DFT results

r²SCAN predicts that a barytocalcite BaCaC2O6(010) slab (10.4 Å thick film) has a mean nearest-neighbour (NN) spacing of 1.520 Å, a distance between the top and bottom atomic planes of the slab of 9.934 Å and a closest atom–atom distance of 1.261 Å.

PBEsol+DMFT predicts that Fe2Pt2Pd5 (C2/m) has a largest lasting magnetic moment of any d shell in the paramagnetic regime of 2.899 Bohr magnetons and a largest instantaneous d-shell moment m_inst of 3.031 Bohr magnetons.

HISS gives LiCN (Pnma) a calculated largest energy gap near the Fermi level of 8.303 eV and a calculated energy of the lowest unoccupied state relative to the highest occupied state of 8.303 eV.

HSE12s gives a neutral As-on-Al antisite (As_{Al}) (site 1 of 3) in Ga4Al3AsSb6 (P1) (42-atom supercell) a calculated energy of the lowest unoccupied state relative to the highest occupied state of 0.000 eV, a total magnetic moment per cell of 0.002 Bohr magnetons and a largest atomic spin magnetic moment of 0.000 Bohr magnetons.

r²SCAN gives a ZrCr6Ge6(10-11) slab (P6/mmm) (7.6 Å thick film) (remark: doubtful) a mean nearest-neighbour (NN) spacing of 2.508 Å, a distance between the top and bottom atomic planes of the slab of 6.674 Å and a closest atom–atom distance of 2.445 Å.

GGA-PBEsol gives Ta8HfVB12 (C2/m) an average volume per atom of 10.5 Å³ per atom.

r²SCAN predicts that an inverse Heusler Mn2CoSb(110) slab (4.2 Å thick film) (remark: doubtful: it includes the strain energy of another functional's geometry) has a γ_surf of 0.41 J/m².

r²SCAN gives Ca substituting for K in CsK2ScP2O8 (P-3m1) (1 in 4) a substitution energy of 1.22 eV.